DFT results

According to DFT-HSE06, Be2Mg4Te3Se2S (Cm) has an average electron effective mass of 0.26 m_0.

At the HSE06+D3 level, a 2D sheet of Ca1 I4 Sr1 (P2/m) (1L nanosheet) (remark: doubtful) shows an average electron effective mass of 0.55 m_0.

At the r2SCAN+D3(BJ) level, a 2D sheet of Hf1 S1 Se1 (C2/m) (2 layers thick) shows an average electron effective mass of 0.38 m_0.

At the HLE16 level, Ge1 O14 Sc4 Si3 (P1) shows an average electron effective mass of 4.49 m_0.

According to DFT-r2SCAN, kesterite-type Cu2ZnGeSe4 has an average electron effective mass of 0.06 m_0.

At the rVV10 level, a 2D sheet of Ag1 H1 S1 (Aem2) (1L nanosheet) shows an average electron effective mass of 0.47 m_0.

According to DFT-r2SCAN, In6AlGa3P4As6 (Pm) has an average electron effective mass of 0.05 m_0.

According to mBJ, Cd1 F6 Ni1 Rb2 (Fm-3m) (remark: not the ground state) has an average electron effective mass of 0.62 m_0.